Task: estimate the HISS result for the (101) surface of ZrW4Mo5 [P4/mmm] (9.3 Å film) (remark: doubtful: it includes the strain energy of another functional's geometry).
Answer: specific surface energy 3.82 J/m^2

Q: What does SG4 give for K2NiF4-type Sr₂RuO₄?
A: The density of states within about 0.4 eV of the Fermi energy is 0.472 states/eV per atom.

Task: estimate the DFT (PBEsol) result for Sc₃Cu₃SiGe₂ (101̄0) [P6̄2m, #189] (thickness t = 11.1 Å).
Answer: specific surface energy 1.86 J/m^2

Q: What does r2SCAN+D3(BJ) give for an isolated sheet of Mo₂SSe₂Te [C2/m, #12] (2-layer stack)?
A: The EA is 4.62 eV.